First-principles data

Q: What does HSE06 hybrid DFT give for the (100) surface of BaIr2In5 in Immm (4.3 Å film)?
A: The calculated band-gap energy is 0.0 eV.

Q: What does HSE06 hybrid DFT give for Zr2AuAl2 in P4/mbm?
A: The calculated band-gap energy is 0.0 eV.